HoPtGe2 (Immm)
functional: DFT (r2SCAN)
⟨V_Bader⟩(Ho): 16.4 Å3
⟨V_Bader⟩(Pt): 23.0 Å3
⟨V_Bader⟩(Ge): 18.5 Å3

BaAg3In2 (P6/mmm)
functional: DFT (r2SCAN)
⟨V_Bader⟩(Ba): 28.6 Å3
⟨V_Bader⟩(Ag): 24.6 Å3
⟨V_Bader⟩(In): 23.2 Å3

Ir2SnGe (P21/c)
functional: DFT (r2SCAN)
⟨V_Bader⟩(Ir): 19.7 Å3
⟨V_Bader⟩(Sn): 16.8 Å3
⟨V_Bader⟩(Ge): 12.6 Å3

C14H8N2O9Ru3 (P-1)
functional: r2SCAN+rVV10
⟨V_Bader⟩(N): 10.5 Å3
⟨V_Bader⟩(H): 6.7 Å3
⟨V_Bader⟩(Ru): 14.9 Å3
⟨V_Bader⟩(C): 10.1 Å3
⟨V_Bader⟩(O): 19.7 Å3

C7H3ClN4 (P21/c)
functional: r2SCAN+rVV10
⟨V_Bader⟩(C): 9.1 Å3
⟨V_Bader⟩(H): 4.8 Å3
⟨V_Bader⟩(N): 18.4 Å3
⟨V_Bader⟩(Cl): 26.2 Å3

TlGdSe4 (P4/nbm)
functional: r2SCAN+rVV10
⟨V_Bader⟩(Tl): 31.0 Å3
⟨V_Bader⟩(Gd): 17.0 Å3
⟨V_Bader⟩(Se): 28.2 Å3

Sb6O13 (P21/m)
functional: DFT (r2SCAN)
⟨V_Bader⟩(Sb): 12.0 Å3
⟨V_Bader⟩(O): 14.3 Å3

Sr4Pt2Ag (R-3m)
functional: DFT (r2SCAN)
⟨V_Bader⟩(Sr): 21.3 Å3
⟨V_Bader⟩(Pt): 44.7 Å3
⟨V_Bader⟩(Ag): 29.9 Å3

CuAl2 (I41/amd)
functional: DFT (r2SCAN)
⟨V_Bader⟩(Cu): 18.0 Å3
⟨V_Bader⟩(Al): 13.2 Å3

TaNb6Ru5 (Cmmm)
functional: DFT (r2SCAN)
⟨V_Bader⟩(Ta): 16.7 Å3
⟨V_Bader⟩(Nb): 13.8 Å3
⟨V_Bader⟩(Ru): 18.7 Å3

Mg3MnCl8 (R-3m)
functional: r2SCAN+U+rVV10
⟨V_Bader⟩(Mg): 5.4 Å3
⟨V_Bader⟩(Mn): 11.1 Å3
⟨V_Bader⟩(Cl): 29.9 Å3

Cd2SnSiAs4 (I-4)
functional: r2SCAN+rVV10
⟨V_Bader⟩(Cd): 23.0 Å3
⟨V_Bader⟩(Sn): 24.7 Å3
⟨V_Bader⟩(Si): 13.5 Å3
⟨V_Bader⟩(As): 30.5 Å3